Calculations on YOF (space group Pnma) with r2SCAN with HSE06 band edges yield a p type limit above valence band of 1.70 eV and a n type limit below conduction band of 1.06 eV.
With r2SCAN with HSE06 band edges, we obtain for monoclinic AlNbO4 (space group No. 12) (remark: only lower bounds) a p type limit above valence band of 2.08 eV and a n type limit below conduction band of -0.19 eV.
With r2SCAN with HSE06 band edges, we obtain for SrAl2GeO6 (space group No. 15) (remark: only lower bounds) a p type limit above valence band of 2.23 eV and a n type limit below conduction band of 1.14 eV.
Calculations on Ba4Nb2TeO12 (space group R3m) with r2SCAN with HSE06 band edges yield a p type limit above valence band of 1.86 eV.
With r2SCAN with HSE06 band edges, we obtain for Hf3O3N2 (space group No. 8) (remark: only lower bounds; With the donors and the acceptors in one growth, its two limits cross, so at every Fermi level some native defect's formation energy is below zero, and by these energies the crystal would disorder or decompose in that growth) a p type limit above valence band of 2.62 eV and a n type limit below conduction band of 2.02 eV.
Calculations on BaGaSnH (space group No. 156) with r2SCAN with HSE06 band edges yield a p type limit above valence band of 0.19 eV.